Calculated properties

compound  symmetry  system  functional  remark  mean electron effective mass [m_e]
Mg2HfSnO6  No. 225  at 4.5 GPa  optB88-vdW  -  0.28
ordered GeS0.5Se0.5  -  free-standing 2D crystal, -1.2% biaxial strain in its plane  DFT (LDA)  doubtful  0.25
BaSrMgTeO6  No. 216  -  PBE+D3(BJ)  -  0.32
Sc2In2AlN5  R3m  -  DFT-PBE  -  0.60